Crystal & Symmetry & Case & Theory & Remark & Result \\
\hline
individual Mo adatom on the (110) face of molybdenum & - & - & r2SCAN+rVV10 & this method missed its lab check on metal adatoms & energy change on adsorbing an isolated atom on the surface (negative if bound) -4.819 eV \\
N-for-O substitution in amorphous In-Zn oxide with 2 In to every 1 Zn & - & where the host O had one 1.90 Å bond to Zn and two bonds to In of 2.05 and 2.08 Å & HISS & a learned potential made the glass; not checked against measurements, and a related check on crystals missed; a single hole may be bound too weakly; one site in one model; includes a lasting rearrangement of the glass & (1-/0) defect level below the bottom of the conduction band 0.79 eV; acceptor ionization energy (1-/0) 2.04 eV \\
Ga/Nb co-substituted Pca2₁ ZrO$_{2}$ (Ga on 3.12% of cation sites, Nb on 3.12% of cation sites) & - & zero external stress, one Zr$_{30}$GaNbO$_{64}$ SQS supercell, one domain, index 1 for the long axis and 3 for the polar axis, pointing along P relative to fluorite & DFT (PBEsol) & not checked against measurements & stiffness tensor element c$_{11}$ 340 GPa; stiffness tensor element c$_{22}$ 365 GPa; stiffness tensor element c$_{33}$ 363 GPa; stiffness tensor element c$_{23}$ 122 GPa; stiffness tensor element c$_{13}$ 103 GPa; stiffness tensor element c$_{12}$ 131 GPa \\
Sc impurity replacing Hf at the 180° DW on (010) in the polar o-phase (Pca2_1) of HfO$_{2}$ & - & opposite tetragonal-mode signs in the two domains, no polar-layer offset (locally Pbca), q = -1, defect at nonpolar parent coordinates (0, 0, 0), 53 Å² of DW per defect, DW motion with O crossing the cation plane & r2SCAN on r2SCAN+rVV10 geometries & not checked against measurements & barrier to domain-wall motion in the defect-free reference, same wall area 0.856 eV \\
WCl$_{5}$⁺ + H + 2e⁻ channel in electron ionization of gaseous WHCl$_{5}$ & - & - & B2GP-PLYP-D3(BJ)//ωB97X-D3(BJ) & not checked against measurements & thermochemical reaction threshold ΔE(0 K) 9.73 eV \\
TiSi & Pnma & O migration by the interstitial mechanism, in the fastest direction, along [010], under 1 bar each of H2O and H2, as if the solution stayed dilute and no compound formed & RPBE + harmonic transition-state theory on rescaled r2SCAN geometries and vibrations & not checked against measurements & base-10 logarithm of the permeability in atoms per meter per second at 100 °C -6.7; base-10 logarithm of the permeability in atoms per meter per second at 400 °C 5.2; base-10 logarithm of the permeability in atoms per meter per second at 800 °C 10.9 \\
a-HfO$_{2}$ with a surface OH coverage of 6.7 per nm² & - & reaction O-H* + Hf(OtBu)4 → O-Hf(OtBu)3* + tBuOH (Hf(OtBu)4 = tetrakis(tert-butoxo)hafnium) at a full inhibitor layer of butylphosphonic acid (bound by BuPO3H2 + OH* → PC4H10O3* + H2O; 3.3 per nm²), 1.19 nm² surface unit cell & rev-vdW-DF2//r2SCAN+rVV10 & not checked against measurements; from a constrained structure, not a true saddle; one patch of a glass that a learned potential made; other bonds change too & transition-state energy relative to the separated reactants 6.48 eV; transition-state energy difference between the inhibited and uninhibited surfaces (inhibited − uninhibited, each at its best site) 7.99 eV \\
dissociation C$_{2}$H$_{4}$O$_{3}$ ⇌ C$_{2}$H$_{3}$O$_{3}$⁻ + H⁺ in water & - & ligand, in any protonation state: glycolate & LC-ωPBE-D3(BJ)/SMD//B3LYP-D4 with no outer waters and a literature proton hydration energy & the same calculation in ωB97M-V/SMD missed its lab check; the method's mean absolute error on like measurements is 3.8 log units & pKa value at 25 °C 5.9 \\